Computed values

Crystal; Symmetry; Method; Remark; Result
(NH4)2S2O8; P2_1/c; r2SCAN+rVV10; -; "unsigned quadrupole coupling constant (QCC) of S 12.7 MHz; S NQR frequency ν_NQR (highest line) 6.39 MHz"
TiCoRhCu; Pmmm; r²SCAN; metallic, and in good metals electrons carry most of the heat; "bulk modulus divided by modulus of rigidity 1.98; compressional wave velocity 6.00 km/s; transverse elastic wave velocity v_t 3.29 km/s; mean sound velocity v_m 3.67 km/s; T_D 469 K; minimum lattice thermal conductivity 1.3 W/(m K)"